Simulation summary

LiSr4B3N6 (Im-3m, no. 229), point defect V_{Sr}^{×}, 28-atom host supercell / optB88-vdW (remark: doubtful: the moment doesn't fit the electron count, so bands are partly filled on this k-mesh) / total spin magnetic moment of the cell 1.332 μB / maximum local spin moment 0.088 μB
ilmenite NiTiO3 (R-3), Sr substituting for Ti, 1 in 8 / r2SCAN (remark: not the ground state) / total spin magnetic moment of the cell 14 μB / maximum local spin moment 1.623 μB
MgZn7O8 (I-42m, no. 121), point defect P_{O} (next to 4 Zn), on 1 of 16 sublattice sites / r2SCAN+D3(BJ) (remark: doubtful) / total spin magnetic moment of the cell 0.333 μB / maximum local spin moment 0.108 μB
Be2Zn5S4Se3 (R3m, no. 160), point defect Zn_{i}^{×}, 56-atom host supercell / PBEsol (remark: doubtful) / total spin magnetic moment of the cell 0.196 μB / maximum local spin moment 0.045 μB
Na3TeF (R-3m), Sb substituting for Te, 1 in 7 / vdW-DF / total spin magnetic moment of the cell 1 μB / maximum local spin moment 0.551 μB
TiVSn2Se8 (P1, no. 1), point defect I_{Se} (site 6 of 8), on 1 of 16 sublattice sites / HISS / total spin magnetic moment of the cell 2.855 μB / maximum local spin moment 1.939 μB
KAgRuF6 (P312), neutral K interstitial, 27-atom cell / r2SCAN / total spin magnetic moment of the cell 5 μB / maximum local spin moment 1.137 μB
Sc3InAl3N7 (Cm, no. 8), point defect V_{Al}^{×} (site 3 of 3), 42-atom host supercell / OFR2 (remark: doubtful: the moment doesn't fit the electron count, so bands are partly filled on this k-mesh) / total spin magnetic moment of the cell 2.085 μB / maximum local spin moment 0.251 μB